Simulation summary

- the gas-phase ion-pair formation e⁻ + SnH2(py) → SnH(py)⁺ + H⁻ + e⁻, py: pyridine: ωB97M-V//ωB97X-D3(BJ) (remark: not checked against measurements) E_th (thermochemical, 0 K) 7.61 eV
- gas-phase dissociative electron attachment e⁻ + Ru(allyl)(cod) → Ru(cod) + allyl⁻, cod: 1,5-cyclooctadiene: ωB97M-V//ωB97X-D3(BJ) (remark: not checked against measurements) E_th (thermochemical, 0 K) 2.33 eV
- gas-phase DI process e⁻ + CoI(CO)3 → 2e⁻ + CoI(CO)2⁺ + CO: ωB97M-V//ωB97X-D3(BJ) (remark: not checked against measurements; a ground state's spin is unsure) E_th (thermochemical, 0 K) 9.26 eV
- gas-phase dissociative ionization e⁻ + AlF3(NHMe2) → AlF3⁺ + HNMe2 + 2 e⁻: r2SCAN-D4//ωB97X-D3(BJ) (remark: not checked against measurements) E_th (thermochemical, 0 K) 15.72 eV
- gas-phase dissociative electron attachment e⁻ + c-C4HF7 → c-C4F7 + H⁻, parent molecule: heptafluorocyclobutane: ωB97M-V//ωB97X-D3(BJ) (remark: not checked against measurements) E_th (thermochemical, 0 K) 3.43 eV
- gas-phase dissociative electron attachment e⁻ + MoCp2F → MoCp2 + F⁻: B2GP-PLYP-D3(BJ)//ωB97X-D3(BJ) (remark: not checked against measurements) E_th (thermochemical, 0 K) 1.16 eV
- gas-phase ion-pair formation e⁻ + nHexNH2 → CH3CH2CH2CH2CH2CHNH2⁺ + H⁻ + e⁻, parent molecule: hexylamine: PBE0-D3(BJ)//ωB97X-D3(BJ) (remark: not checked against measurements) E_th (thermochemical, 0 K) 8.64 eV
- reaction ReOCl2(g) + e⁻ → ReOCl⁻(g) + Cl(g): ωB97M-V//ωB97X-D3(BJ) (remark: not checked against measurements) E_th (thermochemical, 0 K) 2.17 eV
- gas-phase dissociative ionization e⁻ + GaH2Et → GaHEt⁺ + H + 2 e⁻: ωB97M-V//ωB97X-D3(BJ) (remark: not checked against measurements) E_th (thermochemical, 0 K) 9.69 eV
- gas-phase dissociative ionization e⁻ + Zr(OMe)4(CO) → Zr(OMe)4⁺ + CO + 2 e⁻: PBE0-D3(BJ)//ωB97X-D3(BJ) (remark: not checked against measurements) E_th (thermochemical, 0 K) 8.93 eV
- gas-phase ion-pair formation e⁻ + Ru(allyl)(cod) → Ru(cod)⁺ + allyl⁻ + e⁻, cod: 1,5-cyclooctadiene: PBE0-D3(BJ)//ωB97X-D3(BJ) (remark: not checked against measurements) E_th (thermochemical, 0 K) 8.39 eV
- gas-phase ion-pair formation e⁻ + tBuOH → CH3C(CH2)(CH3)OH⁺ (rearranged) + H⁻ + e⁻, parent molecule: tert-butanol: B2GP-PLYP-D3(BJ)//ωB97X-D3(BJ) (remark: not checked against measurements) E_th (thermochemical, 0 K) 9.58 eV
- gas-phase dissociative electron attachment e⁻ + Ta(NtBu)Br → TaBr⁻ + NtBu: PBE0-D3(BJ)//ωB97X-D3(BJ) (remark: not checked against measurements; a ground state's spin is unsure) E_th (thermochemical, 0 K) 4.67 eV
- reaction AuBr2(g) + e⁻ → AuBr⁻(g) + Br(g): r2SCAN-D4//ωB97X-D3(BJ) (remark: not checked against measurements) E_th (thermochemical, 0 K) 0.42 eV
- gas-phase dissociative electron attachment e⁻ + Rh(thd) → Rh + thd⁻, thd: 2,2,6,6-tetramethyl-3,5-heptanedionato: PBE0-D3(BJ)//ωB97X-D3(BJ) (remark: not checked against measurements; a ground state's spin is unsure; an atom's spin-orbit lowering may be too small) E_th (thermochemical, 0 K) 0.52 eV
- the gas-phase ion-pair formation e⁻ + VOCl → VO⁺ + Cl⁻ + e⁻: ωB97M-V//ωB97X-D3(BJ) (remark: not checked against measurements) E_th (thermochemical, 0 K) 8.14 eV